Crystal	Functional	Remark	ΔE_sub of N relative to the most stable N state there [eV]	Energy of N in the interstitial position above its ground-state configuration there [eV]
diffusion of N atoms along the Σ5 (210) symmetric tilt grain boundary ([001] tilt axis) in bcc W	PBEsol	the same calculation in r2SCAN missed its lab check	0.97	0.00
N diffusion along the Σ7 (321)[-111] symmetric tilt grain boundary in bcc Mo	r²SCAN	this method missed its lab check	1.30	0.00